Calculated properties

cubic Sm16AsS15 (space group Im-3m); r²SCAN; formation energy: -2.28 eV/atom